Computed values

cyclopentadienyl on the Ru(101̄5) surface (1.69 nm² cell) was studied in rev-vdW-DF2, where its work function at a coverage of 0.6 per nm² equals 4.48 eV, its mean Bader charge per adsorbate at 0.6 per nm² equals -0.35 e, its work function at a coverage of 1.2 per nm² equals 4.20 eV, its mean Bader charge per adsorbate at 1.2 per nm² equals -0.33 e, its work function at a coverage of 1.8 per nm² equals 3.99 eV and its mean Bader charge per adsorbate at 1.8 per nm² equals -0.37 e.